Within r²SCAN, CoIr2Te6 (C2/m, #12) is found to have a G-modulus of 50 GPa and an elastic modulus of 125 GPa. Within r²SCAN+U, Y7HgMn8Te8O48 (P1, #1) is found to have a G-modulus of 63 GPa and an elastic modulus of 165 GPa. Sr2MgAl3 (Cm, #8) was studied in r²SCAN, where its G-modulus equals 28 GPa and its elastic modulus equals 68 GPa. Within r²SCAN, CdZn2S3 (Cmc21, #36) is found to have a G-modulus of 28 GPa and an elastic modulus of 73 GPa. Nd2Ni12P7 (P-6, #174) was studied in r²SCAN, where its G-modulus equals 78 GPa and its elastic modulus equals 204 GPa. Zr2Be2In (P4/mbm, #127) was studied in r²SCAN, where its G-modulus equals 89 GPa and its elastic modulus equals 213 GPa. Li8TaNb7O24 (R3, #146) was studied in r²SCAN, where its G-modulus equals 70 GPa and its elastic modulus equals 176 GPa. Gd2NiRh (Pmc21, #26) was studied in r²SCAN, where its G-modulus equals 25 GPa and its elastic modulus equals 69 GPa. Within r²SCAN, jeppeite (K2Ti6O13) (C2/m, #12) is found to have a G-modulus of 60 GPa and an elastic modulus of 155 GPa. Experimentally, K2Ti6O13 (C2/m) has a Young's modulus of 280 GPa (single crystal, whiskers, tensile modulus along whisker axis). Within r²SCAN+rVV10, ZnSnAsP (Cc) is found to have a G-modulus of 39 GPa and an elastic modulus of 100 GPa. AgF2 (Pbcn) was studied in r²SCAN+rVV10, where its G-modulus equals 20 GPa and its elastic modulus equals 53 GPa. MgHfBr6 (R-3) was studied in r²SCAN+rVV10, where its G-modulus equals 20 GPa and its elastic modulus equals 49 GPa.